## tetragonal Mg₂HfZrRh₂Ga₂ [P4̄m2, no. 115]
r2SCAN meta-GGA results
cell volume per atom: 17 Å^3/atom

## triclinic Te₂O₃F₂ [P1̄, no. 2], two-dimensional structure, thickness 1 layer
r2SCAN+D3(BJ) results
calculated direct gap Eg,dir: 4.124 eV

## hexagonal NbCu₂ [P6/mmm, no. 191], (112̄0) surface, 6.4 Å thick
r2SCAN+SOC results
electronic DOS in a window of about ±0.2 eV centered on the Fermi energy: 0.803 states/eV per atom

## monoclinic CdMn₂Br₆ [C2/m, no. 12], two-dimensional structure, thickness 1 layer
HSE06 hybrid DFT results
remark: doubtful: it includes the strain energy of another functional's geometry
ΔHf: -1.3 eV atom⁻¹

## MnTe2S6 [C2/m], neutral Te interstitial, 27-atom cell
r2SCAN+rVV10 results
maximum displacement of a host atom from its unrelaxed position: 0.966 Å

## tetragonal NpOI [P4/nmm, no. 129], two-dimensional structure, thickness 1 layer
r2SCAN+D3(BJ) results
remark: doubtful
electronic DOS in a window of about ±0.2 eV centered on the Fermi energy: 1.044 states/eV per atom
spin polarisation near the Fermi level: 100 %

## BaPtAl2 [R3m], (11-20) surface, 4.4 Å film
optB88-vdW results
electronic DOS in a window of about ±0.2 eV centered on the Fermi energy: 0.854 states/eV per atom

## orthorhombic Zn₂GaNO₂ [Cmc2₁, no. 36], Cd on the Ga site, 1 of 6 replaced
HSE06 hybrid DFT results
remark: doubtful: it includes the strain energy of another functional's geometry
substitution energy: 4.3 eV

## monoclinic NbVC [C2/m, no. 12], neutral vanadium antisite on the Nb site, 36 atoms per supercell
r2SCAN+SOC results
electronic DOS in a window of about ±0.4 eV centered on the Fermi energy: 0.539 states/eV per atom

## monoclinic Zn₂YIn₃Ge₂N₈ [C2, no. 5]
r2SCAN meta-GGA results
calculated bandgap: 1.1 eV

## tetragonal Cs₂V₅O₁₃ [I4mm, no. 107], S on the O site (site 4 of 4), 1 of 26 replaced
HSE06 hybrid DFT results
calculated maximum gap around the Fermi energy: 2.385 eV
calculated HOMO-LUMO gap: 2.385 eV
net spin magnetic moment per cell: 2 μ_B
largest on-site spin moment: 0.717 μ_B

## rhombohedral LaAlO₃ [R3̄c, no. 167], Ta on the La site, 1 of 8 replaced
DFT (PBEsol) results
net spin magnetic moment per cell: 2 μ_B

## tetragonal Fe₃Pt₂Ni₅ [P4/mmm, no. 123]
r2SCAN meta-GGA results
calculated bandgap: 0.0 eV

## wurtzite-derived Zn₂PN₃, Pt on the Zn site, 1 of 12 replaced
r2SCAN meta-GGA results
substitution energy: 4.3 eV

## In3GaTe4 [R-3m], (11-20) surface, 8.6 Å film
DFT (PBEsol) results
surface energy σ: 0.3 J m⁻²

## La4Ir8Si7Ge [I-42m]
DFT (PBEsol) results
cell volume per atom: 17 Å^3/atom

## PbTe2 [Pnnm]
PET-OMat-S (machine-learned potential) results
cell volume per atom: 40 Å^3/atom

## triclinic ordered Sn₀.₃₁₂₅Ge₀.₆₈₇₅ [P1, no. 1], neutral Sn vacancy (site 1 of 5), 48 atoms per supercell
HSE06 hybrid DFT results
electronic DOS in a window of about ±0.4 eV centered on the Fermi energy: 0.137 states/eV per atom

## triclinic MgZn₇S₄Se₄ [P1, no. 1], neutral Zn vacancy (site 4 of 7), 32 atoms per supercell
r2SCAN meta-GGA results
mean radial displacement of the defect's first coordination shell (positive outward): -0.089 Å
maximum displacement of a host atom from its unrelaxed position: 0.160 Å

## orthorhombic La₃Mn₂N₅ [Immm, no. 71], (100) surface, 3.6 Å thick
HSE06 hybrid DFT results
remark: not the ground state
net magnetization: 0.8 μB per atom

## tetragonal Mg₄GaSn₅ [P4/mmm, no. 123]
DFT-LDA results
electronic DOS in a window of about ±0.2 eV centered on the Fermi energy: 0.405 states/eV per atom

## orthorhombic Ag₂FeSnSeS₃ [Pmn2₁, no. 31]
r2SCAN meta-GGA results
remark: not the ground state
net magnetization: 0.5 μB per atom

## monoclinic TiMoNi₄Si₉ [Cm, no. 8], Cu on the Ni site (site 4 of 4), 1 of 12 replaced
r2SCAN meta-GGA results
electronic DOS in a window of about ±0.4 eV centered on the Fermi energy: 0.379 states/eV per atom

## tetragonal ordered SrSe₀.₈Te₀.₂ [I4/m, no. 87], (001) surface, 12.6 Å thick
HSEsol results
calculated bandgap: 2.9 eV